The (11-20) surface of B2PSb (R3m) (6.9 Å film) was studied in rev-vdW-DF2, where its E_vac − E_VBM equals 5.31 eV.
A (001) thin film of NbGe (about 10 Å thick, with Mn for the outermost Nb) was studied in HSE12s, where its calculated energy band gap equals 0.00 eV.
A Lu atom occupying a Ba lattice site (Lu_Ba) in Ba2RuN2 (#139) (1 in 10) was studied in SOGGA, where its calculated ε(lowest unoccupied) − ε(highest occupied) equals 0.000 eV.
A neutral Co vacancy in CoZnSnO4 (Imma) (28-atom cell) was studied in r2SCAN meta-GGA, where its total spin moment per cell equals 11 Bohr magnetons and its largest atomic spin magnetic moment equals 3.053 Bohr magnetons.